DFT results

amorphous oxide with a metal composition of In:Ga:Zn = 5:1:6, O atom (neighbours Zn at 1.91 Å (which has 4 O), Zn at 1.95 Å (4 O), Zn at 1.96 Å (5 O), Zn at 2.34 Å (5 O)), pristine, quenched model 1
functional: r2SCAN ΔSCF
remark: not checked against measurements; a learned potential made the glass
O 1s core-level binding energy shift relative to the O average in the defect-free film: -0.47 eV